Calculated properties

formula  method  shortest O–Ir bond length between adsorbate and surface [angstrom]  shortest C–Ir bond length between adsorbate and surface [angstrom]  intramolecular O–C bond length of the adsorbed species [angstrom]  d_C–C of the adsorbed species [angstrom]  intramolecular C–F bond length of the adsorbed species [angstrom]
CF3CO adsorbed on the Ir (100) facet  rev-vdW-DF2  2.14  2.08  1.41  1.53  1.35